First-principles data

RPBE run on diffusion of the pair of substitutional Mn and a vacancy on Si sites along the (131) twin boundary in C54 TiSi2, with a the shortest axis and c the longest (remark: not checked against measurements) finished: point-defect segregation energy from bulk TiSi2 (negative if exothermic) = -1.63 eV